DFT results

formula & space group & case & theory & result \\
\hline
BeCo & Pm-3m, No. 221 & (1 1 0) facet, t$_{film}$ = 3.6 Å & rSCAN & work function 4.87 eV \\
ordered Ta$_{0.5}$Nb$_{0.5}$MoAl$_6$ & Pmmm, No. 47 & neutral vacant aluminum site (VAl) (site 1 of 6), cell size N$_{atoms}$ = 32 & r2SCAN meta-GGA & mean outward shift of the defect site's first shell of neighbours -0.034 Å; largest shift of a host atom 0.062 Å \\